At the r2SCAN meta-GGA level, CaCu2Zn3 (P6/mmm, no. 191) shows a states at the Fermi level per eV per atom of its element (Ca 3d) of 0.55, a states at the Fermi level per eV per atom of its element (Cu 3d) of 0.079 and a states at the Fermi level per eV per atom of its element (Zn 3d) of 0.008.
According to HSE06 hybrid DFT, Tl3PrNd2Se6 (C2/m) (remark: 4f levels left out) has a calculated band gap of 1.65 eV.